{"formula": "Ba3(CO3)Cl4", "sg": "Pnma, orthorhombic", "xc": "perturbation theory (r²SCAN)", "AMSET input high-frequency relative permittivity": 3.0}
{"formula": "Bi2NiO6", "sg": "P4_2/mnm, tetragonal", "xc": "r2SCAN", "formation energy [eV per atom]": -0.97}
{"formula": "CuGa3As2Se2", "sg": "P-4m2, tetragonal", "xc": "HSE06 with spin-orbit coupling where it matters, at 300 K", "HSE06 electron DOS mass [m_0]": 0.08}
{"formula": "BiInTe", "sg": "Pnma, orthorhombic", "case": "(001) facet", "xc": "r²SCAN+rVV10", "surface energy σ [J/m^2]": 0.40}